Simulation summary

## InAu2SnBi (space group C2/m)
r²SCAN+SOC results
density of states N(E) averaged over approximately EF ± 0.2 eV: 0.390 states/eV per atom